Calculated properties

Q: What does LDA give for the (10-11) surface of NiAl [P6/mmm] (4.8 Å film)?
A: The mean distance to the nearest neighbour is 2.333 Å, the distance between the film's outermost nuclei is 4.596 Å and the shortest distance between two atoms is 2.307 Å.

Q: What does GGA-PBE give for a (001)-oriented surface of delta′-dititanium nitride (8.9 Å thick)?
A: The mean distance to the nearest neighbour is 2.063 Å, the distance between the film's outermost nuclei is 6.904 Å and the shortest distance between two atoms is 2.035 Å.

Q: What does GGA-PBEsol give for a (100)-oriented surface of tetragonal TiCd [P4/nmm, no. 129] (10.0 Å thick)?
A: The mean distance to the nearest neighbour is 2.762 Å, the distance between the film's outermost nuclei is 8.793 Å and the shortest distance between two atoms is 2.626 Å.

Q: What does GGA-PBEsol give for the (110) surface of WNi [P4/mmm] (11.3 Å film)?
A: The mean distance to the nearest neighbour is 2.552 Å, the distance between the film's outermost nuclei is 9.246 Å and the shortest distance between two atoms is 2.478 Å.

Q: What does GGA-PBEsol give for a (100)-oriented surface of tetragonal Sr2HfZrO6 [I4/m, no. 87] (8.6 Å thick)?
A: The mean distance to the nearest neighbour is 2.107 Å, the distance between the film's outermost nuclei is 7.633 Å and the shortest distance between two atoms is 1.921 Å.

Task: estimate the GGA-PBE result for the (110) surface of TiVSi4 [F222] (6.1 Å film).
Answer: mean distance to the nearest neighbour 2.456 Å, distance between the film's outermost nuclei 5.235 Å and shortest distance between two atoms 2.427 Å

Q: What does GGA-PBEsol give for a (10-10)-oriented surface of rhombohedral PdNi [R-3m, no. 166] (6.1 Å thick)?
A: The mean distance to the nearest neighbour is 2.460 Å, the distance between the film's outermost nuclei is 4.956 Å and the shortest distance between two atoms is 2.361 Å.

Q: What does r²SCAN give for a (001)-oriented surface of orthorhombic perovskite barium cerate [Pnma, no. 62] (9.3 Å thick)?
A: The mean distance to the nearest neighbour is 2.273 Å, the distance between the film's outermost nuclei is 8.088 Å and the shortest distance between two atoms is 2.027 Å.

Task: estimate the GGA-PBEsol result for a (010)-oriented surface of monoclinic Ag2CuSn [P21/m, no. 11] (4.5 Å thick).
Answer: mean distance to the nearest neighbour 2.707 Å, distance between the film's outermost nuclei 2.449 Å and shortest distance between two atoms 2.612 Å

Q: What does GGA-PBEsol give for a (11-20)-oriented surface of hexagonal ZrWN2 [P-6m2, no. 187] (5.5 Å thick)?
A: The mean distance to the nearest neighbour is 2.097 Å, the distance between the film's outermost nuclei is 4.324 Å and the shortest distance between two atoms is 2.032 Å.

Q: What does GGA-PBE give for the (100) surface of Sr2MoRuO6 [I4/m] (8.4 Å film)?
A: The mean distance to the nearest neighbour is 2.024 Å, the distance between the film's outermost nuclei is 7.946 Å and the shortest distance between two atoms is 1.800 Å.

Task: estimate the GGA-PBE result for a (110)-oriented surface of orthorhombic Co2PtPd [Pmmm, no. 47] (4.4 Å thick).
Answer: mean distance to the nearest neighbour 2.522 Å, distance between the film's outermost nuclei 2.290 Å and shortest distance between two atoms 2.463 Å